Computed values

AgMoF6 (P-1, triclinic), (1-11) surface plane, F termination above 2 F by r2SCAN+U -> Δz of surface F (positive away from the slab center) 0.12 angstrom
BaAs2O6 (C2/c), interstitial O by HSE -> charge-state transition level (2+/+) referenced to the VBM 0.63 eV, charge-state transition level (2+/+) under the CBM 4.37 eV, charge-state transition level (+/0) referenced to the VBM 1.50 eV, charge-state transition level (+/0) under the CBM 3.50 eV, charge-state transition level (0/2−) referenced to the VBM 2.52 eV, charge-state transition level (0/2−) under the CBM 2.48 eV
RbB5O6(OH)4·2H2O (Aea2), (010) surface, ending in H over H, from the bulk band edges by r2SCAN+rVV10 -> electron affinity 0.75 eV
CaCuP (P63/mmc, hexagonal), C_{P}, in the growth that favours it most by r2SCAN with HSE06 band edges (remark: further charges may be stable) -> formation energy for EF in the middle of the band gap 1.65 eV
ordered Ga0.25Al0.75As (P-43m, cubic), Mg_{Al} by HSE -> charge-state transition level (0/−) referenced to the VBM 0.07 eV, charge-state transition level (0/−) under the CBM 1.82 eV
Ca3BiO6 (R-3, rhombohedral) by r²SCAN -> minimum bismuth–oxygen bond distance d_min 2.10 angstrom, minimum calcium–oxygen bond distance d_min 2.30 angstrom
Hf6NiSb2 (P-62m), (11-20) surface, ending in 2 Hf over NiSb2 and, on the other side, ending in Hf over 2 Hf by r²SCAN -> mean surface energy γ 1.77 J m-2, mean direction-averaged surface stress (tensile positive) 0.7 N/m
Ba3ZnNb2O9 (P-3m1), O vacancy, site 6i at 0.17 0.83 0.68 by DD-RSH-CAM (remark: further charges may be stable) -> charge-state transition level (2+/+) referenced to the VBM 4.30 eV, charge-state transition level (2+/+) under the CBM 1.07 eV, charge-state transition level (+/0) referenced to the VBM 4.60 eV, charge-state transition level (+/0) under the CBM 0.77 eV
rock-salt barium sulfide, F_{S} by DD-RSH-CAM -> charge-state transition level (+/0) referenced to the VBM 3.85 eV, charge-state transition level (+/0) under the CBM 0.04 eV
In5Bi (R32, rhombohedral) by r²SCAN -> minimum In–In interatomic distance 3.28 angstrom, minimum indium–bismuth bond distance d_min 3.36 angstrom
magnesium telluride (MgTe) (F-43m, cubic) by r2SCAN+rVV10 with HSE06 band edges -> p-type pinning energy E_pin(p) − E_VBM 0.27 eV, n-type pinning energy below the conduction band minimum -0.05 eV
Bi3InS6 (Cmc21, orthorhombic), (010) surface plane, 2 S termination above S and 3 Bi by r2SCAN+rVV10 -> Δz of surface S (positive away from the slab center) 0.22 angstrom